Computed values

At the r2SCAN meta-GGA level, the 119Sn nuclear gamma resonance (NGR) spectrum of tetragonal Rh3Sn (space group I4/mmm) shows an isomer shift at Sn nuclei (CaSnO3 or SnO2 standard) of 1.34 mm/s, a nuclear quadrupole splitting of Sn of 0.16 mm/s, an electric field gradient (EFG) Vzz at tin nuclei of -1.89 ×10²¹ V/m² and a Sn-site field-gradient asymmetry parameter of 0.00.
At the r2SCAN meta-GGA level, the 119Sn nuclear gamma resonance (NGR) spectrum of hexagonal Sc5ZnSn3 (space group P63/mcm) shows an isomer shift at Sn nuclei (CaSnO3 or SnO2 standard) of 1.78 mm/s, a nuclear quadrupole splitting of Sn of -0.82 mm/s, an electric field gradient (EFG) Vzz at tin nuclei of 9.53 ×10²¹ V/m² and a Sn-site field-gradient asymmetry parameter of 0.47.
At the r2SCAN+rVV10 level, the 119Sn Mössbauer spectrum of Sn2PO4 (space group C2) shows an isomer shift at Sn nuclei (CaSnO3 or SnO2 standard) of 2.94 mm/s, a nuclear quadrupole splitting of Sn of 2.27 mm/s, an electric field gradient (EFG) Vzz at tin nuclei of -24.2 ×10²¹ V/m² and a Sn-site field-gradient asymmetry parameter of 0.92.
At the r2SCAN meta-GGA level, the 119Sn Mössbauer spectrum of Mg6In5Sn (space group Immm) shows an isomer shift at Sn nuclei (CaSnO3 or SnO2 standard) of 2.35 mm/s, a nuclear quadrupole splitting of Sn of 0.66 mm/s, an electric field gradient (EFG) Vzz at tin nuclei of -7.95 ×10²¹ V/m² and a Sn-site field-gradient asymmetry parameter of 0.03.
According to r2SCAN+rVV10, the 119Sn nuclear gamma resonance (NGR) spectrum of trigonal Cs3Sr2SnBr9 (space group P-3m1) has an isomer shift at Sn nuclei (CaSnO3 or SnO2 standard) of 4.29 mm/s, a nuclear quadrupole splitting of Sn of -0.01 mm/s, an electric field gradient (EFG) Vzz at tin nuclei of 0.125 ×10²¹ V/m² and a Sn-site field-gradient asymmetry parameter of 0.00.
According to r2SCAN meta-GGA, the 119Sn nuclear gamma resonance (NGR) spectrum of hexagonal CoSn (space group P63/mmc) has an isomer shift at Sn nuclei (CaSnO3 or SnO2 standard) of 1.85 mm/s, a nuclear quadrupole splitting of Sn of -1.30 mm/s, an electric field gradient (EFG) Vzz at tin nuclei of 15.6 ×10²¹ V/m² and a Sn-site field-gradient asymmetry parameter of 0.07.
According to r2SCAN+rVV10, the 119Sn Mössbauer spectrum of La2SnI8 (space group C2/m) has an isomer shift at Sn nuclei (CaSnO3 or SnO2 standard) of 4.03 mm/s, a nuclear quadrupole splitting of Sn of -0.39 mm/s, an electric field gradient (EFG) Vzz at tin nuclei of 4.73 ×10²¹ V/m² and a Sn-site field-gradient asymmetry parameter of 0.14.
According to r2SCAN meta-GGA, the 119Sn nuclear gamma resonance (NGR) spectrum of hexagonal SrLaSn (space group P63/mmc) has an isomer shift at Sn nuclei (CaSnO3 or SnO2 standard) of 1.81 mm/s, a nuclear quadrupole splitting of Sn of -0.37 mm/s, an electric field gradient (EFG) Vzz at tin nuclei of 4.50 ×10²¹ V/m² and a Sn-site field-gradient asymmetry parameter of 0.00.
At the r2SCAN meta-GGA level, the 119Sn nuclear gamma resonance (NGR) spectrum of orthorhombic Zn2Sn (space group Imm2) shows an isomer shift at Sn nuclei (CaSnO3 or SnO2 standard) of 2.46 mm/s, a nuclear quadrupole splitting of Sn of 0.71 mm/s and an electric field gradient (EFG) Vzz at tin nuclei of -8.32 ×10²¹ V/m².
At the r2SCAN meta-GGA level, the 119Sn nuclear gamma resonance (NGR) spectrum of tetragonal Pd9Ag2Sn (space group P4/mmm) shows an isomer shift at Sn nuclei (CaSnO3 or SnO2 standard) of 1.51 mm/s, a nuclear quadrupole splitting of Sn of 0.28 mm/s, an electric field gradient (EFG) Vzz at tin nuclei of -3.35 ×10²¹ V/m² and a Sn-site field-gradient asymmetry parameter of 0.00.
At the r2SCAN meta-GGA level, the 119Sn nuclear gamma resonance (NGR) spectrum of orthorhombic SrPtZn2Sn (space group Imm2) shows an isomer shift at Sn nuclei (CaSnO3 or SnO2 standard) of 1.85 mm/s, a nuclear quadrupole splitting of Sn of 0.69 mm/s, an electric field gradient (EFG) Vzz at tin nuclei of -7.71 ×10²¹ V/m² and a Sn-site field-gradient asymmetry parameter of 0.68.
At the r2SCAN+rVV10 level, the 119Sn nuclear gamma resonance (NGR) spectrum of orthorhombic La3SnS2 (space group Immm) shows an isomer shift at Sn nuclei (CaSnO3 or SnO2 standard) of 2.04 mm/s, a nuclear quadrupole splitting of Sn of -0.35 mm/s, an electric field gradient (EFG) Vzz at tin nuclei of 4.25 ×10²¹ V/m² and a Sn-site field-gradient asymmetry parameter of 0.05.
At the r2SCAN+rVV10 level, the 119Sn nuclear gamma resonance (NGR) spectrum of cubic AuSnTe (space group P213) shows an isomer shift at Sn nuclei (CaSnO3 or SnO2 standard) of 2.65 mm/s, a nuclear quadrupole splitting of Sn of -0.69 mm/s, an electric field gradient (EFG) Vzz at tin nuclei of 8.28 ×10²¹ V/m² and a Sn-site field-gradient asymmetry parameter of 0.00.
According to r2SCAN meta-GGA, the 119Sn nuclear gamma resonance (NGR) spectrum of monoclinic La2Ni2Sn (space group C2/c) has an isomer shift at Sn nuclei (CaSnO3 or SnO2 standard) of 1.69 mm/s, a nuclear quadrupole splitting of Sn of -0.45 mm/s, an electric field gradient (EFG) Vzz at tin nuclei of 5.34 ×10²¹ V/m² and a Sn-site field-gradient asymmetry parameter of 0.34.
According to r2SCAN meta-GGA, the 119Sn Mössbauer spectrum of CaSnF6 (space group R-3) has an isomer shift at Sn nuclei (CaSnO3 or SnO2 standard) of -0.37 mm/s, a nuclear quadrupole splitting of Sn of 0.03 mm/s, an electric field gradient (EFG) Vzz at tin nuclei of -0.41 ×10²¹ V/m² and a Sn-site field-gradient asymmetry parameter of 0.00.
According to r2SCAN meta-GGA, the 119Sn Mössbauer spectrum of Sn2OBrF (space group Cmme) has an isomer shift at Sn nuclei (CaSnO3 or SnO2 standard) of 3.88 mm/s, a nuclear quadrupole splitting of Sn of 1.63 mm/s, an electric field gradient (EFG) Vzz at tin nuclei of -18.4 ×10²¹ V/m² and a Sn-site field-gradient asymmetry parameter of 0.64.